DFT results

a mean-field microkinetic model on rev-vdW-DF2 (worse than guessing on published processes) predicts that thermal Ru ALD on Ru(0001) using Ru(C6H6)(chd) followed by N2O (doses: 10 Pa for 2 s then 100 Pa for 10 s, with 5 s purges, chd: 1,3-cyclohexadiene) (remark: this model missed its lab check; the model has no sink for the precursor's carbon, so any that stays limits growth; no sign that the precursor is stable; rests on which adsorbates are assumed to crowd each other; the precursor may go on decomposing, so the real window may end far lower; the film may be impure) has a maximum ALD window temperature in a 50–400 °C scan of 400 °C.
a mean-field microkinetic model on rev-vdW-DF2 (worse than guessing on published processes) gives thermal ALD of Rh on Rh(111) from Rh(acac)(CO)2, then NH3, then H2 (doses: 10 Pa for 2 s then 100 Pa for 10 s then 100 Pa for 10 s, with 5 s purges, acac: acetylacetonate) (remark: this model missed its lab check; the model has no sink for the precursor's carbon, so any that stays limits growth; no sign that the precursor is stable; saturation is unsure, as dense layers rebuild the surface; the precursor may go on decomposing, so the real window may end far lower; the film may be impure; the window has gaps) a maximum ALD window temperature in a 50–400 °C scan of 275 °C.